First-principles data

Within PBEsol on HSE06 geometries, the Ga_As–N_As center in zinc-blende GaAs (charge 0, spin 1, about Cs symmetry, nucleus: As with 4 Ga at 2.45 to 2.47 Å, 4.02 Å from the atom with the most spin, mean of 2 alike, the lower in isotropic coupling's size of 2 such) (remark: the ground state is unsure; the isotropic part lacks core polarization; in a test radical the isotropic part was over 25% off the all-electron value) is found to have a Fermi contact hyperfine constant of ⁷⁵As of 20.2 MHz and a ⁷⁵As anisotropic hyperfine constant b (A∥ = a + 2b) of 7.38 MHz.